Calculated properties

With r2SCAN+rVV10, we obtain for a vacuum-separated HfO₂ (100) slab containing 4 cation planes and constructed from the nonpolar orthorhombic structure (space group Pbcn) (pristine surface, indexed using lattice parameters 4.9, 5.7 and 5.2 Å) (remark: not checked against measurements) an effective coordination number in cation layer 1 (counted from the surface, mean of both faces) of 4.7 and an effective coordination number in cation layer 2 (counted from the surface, mean of both faces) of 5.9.
Calculations on an unsupported (101) nanosheet comprising 3 cationic layers of t-Hf₀.₅Zr₀.₅O₂ (P42/nmc) (Miller indices referred to a 3.6 × 3.6 × 5.2 Å cell, alternating Hf and Zr planes, 4 H₂O adsorbed per 45 Å² cell on each surface) with r2SCAN+rVV10 (remark: not checked against measurements; it may have no barrier to the lower form; sensitive to the arrangement of H; only metastable) yield an effective coordination number in cation layer 1 (counted from the face with the higher vacuum level) of 6.0, an effective coordination number in cation layer 2 (counted from the face with the higher vacuum level) of 6.4 and an effective coordination number in cation layer 3 (counted from the face with the higher vacuum level) of 6.0.
With r2SCAN+rVV10, we obtain for a substrate-free ZrO₂ film with a thickness of 6 cation layers, cut parallel to the (001) plane of the polar Pca21 crystal (polar axis c, with 2 × (O added as a peroxide) on each face per 27 Å² cell, faces named by its polarization as cut) (remark: not checked against measurements; the film left that phase as it relaxed, and what it became depends on the search) an effective coordination number in cation layer 1 (counted from the polarization's positive face) of 6.6, an effective coordination number in cation layer 2 (counted from the polarization's positive face) of 6.5, an effective coordination number in cation layer 3 (counted from the polarization's positive face) of 6.6, an effective coordination number in cation layer 4 (counted from the polarization's positive face) of 6.6, an effective coordination number in cation layer 5 (counted from the polarization's positive face) of 6.5 and an effective coordination number in cation layer 6 (counted from the polarization's positive face) of 6.6.
Calculations on a free-standing (01-11) film of 3 cation layers cut from hexagonal (P-3m1) La2O3 (pristine surface, indexed using lattice parameters 3.9, 3.9 and 6.1 Å) with r2SCAN+rVV10 (remark: not checked against measurements) yield an effective coordination number in cation layer 1 (counted from the surface, mean of both faces) of 4.9 and an effective coordination number in cation layer 2 (counted from the surface, mean of both faces) of 6.2.